Calculated properties

rev-vdW-DF2 predicts that hexagonal AlP (aluminum phosphide) [P6_3/mmc, No. 194] (at 2 GPa) has a cell parameter a of 3.918 Å, a lattice parameter c of 6.844 Å, a volumetric mass density of 2.115 g/cm³, an average nearest-neighbor distance ⟨dNN⟩ of 2.262 Å and a mean bond length between the P site and its 3 nearest neighbours of 2.262 Å. In experiments on AlP (cubic, F-43m) at ambient pressure, the density is 2.4 g/cm³ (300 K).
optB88-vdW predicts that an ultrathin sheet of ZrSSe (ε_biax = -1.5% in plane) has a conduction-band effective mass of 0.38 m₀.
DFT-PBEsol gives trigonal Pb3GeSn2 [P3m1, No. 156] a density of states N(E) averaged over approximately EF ± 0.2 eV of 0.215 states/eV per atom.
r2SCAN+rVV10 gives an ultrathin sheet of W2NbS6 a density of states N(E) averaged over approximately EF ± 0.2 eV of 0.326 states/eV per atom.
DFT-PBEsol predicts that chalcopyrite ZnGeP2 [I-42d] (+1.5% uniaxial strain along [001], other dimensions held) has an average nearest-neighbor distance ⟨dNN⟩ of 2.348 Å, a min. Ge–1NN distance of 2.344 Å and a longest Ge–neighbour distance in the first coordination sphere of 2.344 Å.
DFT-PBEsol gives 3C-silicon carbide [F-43m, No. 216] (+3% uniaxial deformation along [110], cell otherwise fixed) a wavenumber of the lowest-lying optical phonon at the Brillouin zone centre (negative if imaginary) of 740.9 cm^-1, an average high-frequency dielectric constant of 7.170 and a polarization-averaged long-wavelength refractive index of 2.678. As measured, unstrained SiC (3C, F-43m) has an electronic permittivity of 6.52. As measured, unstrained SiC (β, F-43m) has a refractive index of 2.6525 (at 589 nm).
DFT-PBE predicts that tetragonal ordered Hf0.5Ti0.5O2 [I-4m2, No. 119] (at 10 GPa) (remark: without LO-TO splitting) has a highest Γ-point phonon frequency of 712 cm^-1.
DFT-PBEsol gives hexagonal Ni5Sc [P6/mmm, No. 191] (-2.4% uniaxial deformation along [0001], cell otherwise fixed) a density of states N(E) averaged over approximately EF ± 0.2 eV of 0.978 states/eV per atom, a spin polarization P close to the Fermi level of -26.69 % and a largest on-site spin moment of 0.372 μ_B.
GW (G0W0 from PBE) gives monoclinic NaRbH2O2 [Pm, No. 6] (+2% equibiaxial strain in (001)) a calculated direct band gap of 5.219 eV.
DFT-r2SCAN gives an ultrathin sheet of ordered Hf0.6Zr0.4S2 (uniaxially strained by +0.5% along a shortest lattice vector) a transverse in-plane strain ε_trans of -0.093 %.
DFT-PBE predicts that tetragonal Ni2FeBe [P4/mmm, No. 123] (under biaxial strain of +2.25% in the (001) plane, other dimensions fixed) has a density of states N(E) averaged over approximately EF ± 0.2 eV of 0.559 states/eV per atom, a spin polarization P close to the Fermi level of -24.89 %, a largest on-site spin moment of 2.724 μ_B, a total energy per atom referenced to zero strain of 11.10 meV atom⁻¹ and a mean biaxial stress (tension positive) of 7.650 GPa.
DFT-PBEsol gives monoclinic CoNiB2 [P2_1/m, No. 11] a volumetric mass density of 7.474 g/cm³, an average nearest-neighbor distance ⟨dNN⟩ of 1.942 Å, a cell parameter a of 3.884 Å, a lattice parameter b of 2.967 Å, a lattice parameter c of 5.370 Å and an interaxial angle β in the conventional cell of 90.73 °.